Calculated properties

[MACE-MPA-0 (machine-learned potential)] Al₆Ga₄InScN₁₂ (P1, no. 1): B0 = 164 GPa
[MACE-MPA-0+D3(BJ) (machine-learned potential)] W2Se3Te (P3m1), P substituting for Te, 1 in 4: substitutional energy = -0.3 eV
[PBEsol] GaAs (P3m1, no. 156), Fe-on-Ga substitution, 1 in 18 (remark: doubtful: the moment doesn't fit the electron count, so bands are partly filled on this k-mesh): net magnetic moment of the simulation cell (spin only) = 3.859 μB, highest spin magnetic moment among all atomic sites = 2.873 μB
[r2SCAN] NiFe₂Ru(110) surface (P4/mmm, no. 123), 6.3 Å film: magnetic moment = 2.2 μB per atom
[LDA] Bi2SSeTe (R3m), sheet, 1 layer: calculated smallest direct gap = 1.038 eV
[LDA] HfTa2C3 (Immm), Si substituting for C (site 1 of 2), under -1.5% of biaxial strain in the (001) plane ({110} on the underlying cubic axes), 1 in 15: density of states within about 0.4 eV of the Fermi energy = 0.277 states/eV per atom
[LDA] Sn₂Ni₃Sb₂(001) surface (C2/m, no. 12), 5.0 Å film: surface energy γ = 0.6 J/m2
[LDA] NbTaMo2 (Fm-3m), (110) surface, 6.8 Å film (remark: doubtful: it includes the strain energy of another functional's geometry): surface energy γ = 3.1 J/m2
[r2SCAN] Zn₃Mg₂O₅ (Cm, no. 8), neutral Zn vacancy (site 2 of 3), 30-atom cell: net magnetic moment of the simulation cell (spin only) = 2 μB, highest spin magnetic moment among all atomic sites = 0.297 μB
[PBEsol] In₂Sc₃N₅(100) surface (C2/m, no. 12), 9.3 Å film: average nearest-neighbor distance = 2.088 angstrom, extent of the slab's atomic coordinates along the surface normal = 8.156 angstrom, min. internuclear distance = 2.003 angstrom
[PBEsol] Ti2SeS (P-6m2): density of states within about 0.2 eV of the Fermi energy = 0.535 states/eV per atom, Fermi-surface average of vF = 2.531 10⁵ m/s
[MS2] Si₃Ge₂C₃ (Fmm2, no. 42): calculated smallest direct gap = 0.705 eV
[r2SCAN+D3(BJ)] Sn₂TiS₄Se₂ (P3m1, no. 156), neutral Se vacancy (next to 3 Ti), 36-atom cell (remark: doubtful): net magnetic moment of the simulation cell (spin only) = 1.998 μB
[r2SCAN] In₂NAs(112̄0) surface (R3m, no. 160), 5.8 Å film (remark: doubtful: it includes the strain energy of another functional's geometry): surface energy γ = 0.5 J/m2
[rVV10] NbHf₂N₃ (Immm, no. 71) (remark: doubtful: it includes the strain energy of another functional's geometry): ΔHf = -1.5 eV/atom
[MACE-MPA-0 (machine-learned potential)] BaScGeSi (Amm2), (010) surface, 4.3 Å film: surface energy γ = 1.0 J/m2
[HSE06] In₂PAs (P3m1, no. 156): calculated largest energy gap near the Fermi level = 0.782 eV, calculated energy separation between the highest filled and lowest empty states = 0.782 eV
[WC] Zn₂CaAsSb (P3m1, no. 156), neutral Sb vacancy, 30-atom cell: density of states within about 0.4 eV of the Fermi energy = 0.122 states/eV per atom
[PBE] Al3PAs2 (P3m1), (11-20) surface, 4.0 Å film: average nearest-neighbor distance = 2.364 angstrom, extent of the slab's atomic coordinates along the surface normal = 2.550 angstrom, min. internuclear distance = 2.303 angstrom
[MACE-MPA-0 (machine-learned potential)] Mo₄ZrHf (F4̄3m, no. 216), neutral Zr vacancy, 24-atom cell, from the pure elements: ΔEf = 4.8 eV
[PBE] CrCl₃, two-dimensional (2D) nanosheet: electron affinity χ = 4.7 eV
[HSE06] anatase TiO₂(110) surface (I4₁/amd, no. 141), 4.0 Å film: calculated energy band gap = 3.4 eV [lab value: bulk TiO2 (anatase, I41/amd): band gap 3.2 eV]
[HSEsol] Si₂GeSn(112̄0) surface (P3m1, no. 156), 6.2 Å film, hydrogen-capped: calculated energy band gap = 2.4 eV
[LDA] CdMgI₄ (C2/m, no. 12), two-dimensional (2D) nanosheet, 2 layers: electron affinity χ = 4.3 eV